low-cristobalite SiO2(101) with 4.9 single silanol groups per square nanometre, reaction O-SiH2(NEt2)* + H2O + H2O → O-SiH2(OH)* + HNEt2 + H2O (co-reactant's ligand exchange; following O-H* + SiH2(NEt2)2 → O-SiH2(NEt2)* + HNEt2; the grafted Si is bonded to one O of the surface), 1.63 nm² cell
functional: ωB97M-V//r2SCAN+rVV10
remark: not checked against measurements
pre-reaction co-adsorption energy of both molecules, negative for binding: -1.02 eV
reaction energy ΔE, separated reactants → separated products: -0.41 eV
reaction energy from separated reactants to separated products, best site found: -0.47 eV
reaction energy from separated reactants to adsorbed products, before desorption: -1.13 eV
combined desorption energy of both gas-phase products: 0.73 eV

Si(110), with one H on each top Si atom, etch step (*Si)(*SiH)2Si(OH) + H2O(g) + H2O(g) → (*Si)(*SiH)Si(OH)2 + *SiH2 + H2O(g) (H2O breaking the Si-Si chain bond, with a second H2O as the proton's relay), 1.25 nm² cell
functional: HSE06-D3(BJ)//r2SCAN+rVV10 with a ωB97M-V cluster correction
remark: not checked against measurements
E_coads (both molecules before reaction, negative when bound): -0.76 eV
overall reaction energy (isolated reactants to isolated products): 0.04 eV
reaction energy from separated reactants to adsorbed products: -0.15 eV
desorption energy of the gas-phase product: 0.18 eV

β-Si3N4(0001) slab covered with 6.0 F/nm² and 6.0 NH/nm², etch step (*N)2(*NH)SiF + HF(g) + H2O(g) → (*N)2SiF2···*NH2 + H2O(g) (HF adding across the Si-N back bond (to *NH), with H2O as the proton's relay), 1.50 nm² cell
functional: r2SCAN+rVV10
remark: not checked against measurements
E_coads (both molecules before reaction, negative when bound): -1.07 eV
overall reaction energy (isolated reactants to isolated products): 0.14 eV
reaction energy from separated reactants to adsorbed products: -0.23 eV
desorption energy of the gas-phase product: 0.37 eV